Simulation summary

crystal, symmetry, system, method, remark, work function φ [eV]
hexagonal CaMg6Zn6(10-11) surface, "P6/mmm, #191", 4.2 Å slab, PBEsol, -, 3.7
Pd2Te2SeS, P3m1, "sheet, 1 layer", rVV10, doubtful, 6.1
monoclinic Zr2CoNi(010) surface, "P2_1/m, #11", 6.0 Å slab, PBEsol, -, 4.1
hexagonal CuAuO2(10-10) surface, "P6_3/mmc, #194", 7.7 Å slab, r2SCAN+D4, -, 6.0
tetragonal ScFeSi(100) surface, "I4/mmm, #139", 3.8 Å slab, r2SCAN, doubtful, 3.8
MgIr8, -, "(110) film, about 12 Å thick ({100} on the underlying cubic axes), with Pt for the outermost Ir", PBEsol, -, 5.4
Ir5InGa4, P4/mmm, "(110) surface, 4.2 Å film", HSE06, -, 4.8
rhombohedral Hf2ZrVN4(11-20) surface, "R3m, #160", 7.9 Å slab, PBEsol, -, 3.5
monoclinic Sc5SnTe5(100) surface, "C2/m, #12", 18.4 Å slab, r2SCAN+SOC, -, 3.8
Au2Al, Cmc21, "(010) surface, 17.7 Å film", BEEF-vdW, -, 4.9
hexagonal ordered ScP0.5As0.5(11-20) surface, "P6_3/mmc, #194", 9.4 Å slab, PBEsol, -, 4.2
rhombohedral PtAl4Si(10-10) surface, "R-3m, #166", 3.7 Å slab, N12, -, 4.3
NbSn2S6, -, "neutral vacant Nb site (Va_Nb) in a sheet, supercell of 36 atoms", PBEsol, -, 6.4
Pd2Au6Al, -, "(100) thin film, roughly 14 angstroms thick, using the ordered phase's crystallographic axes, outermost gold atoms replaced by platinum", vdW-DF3-opt2, -, 5.4
tetragonal LaPd2Ga2(100) surface, "P4/nmm, #129", 4.4 Å slab, PBEsol, -, 4.0
orthorhombic Y4CN(110) surface, "Imma, #74", 10.0 Å slab, r2SCAN+rVV10+SOC, -, 2.7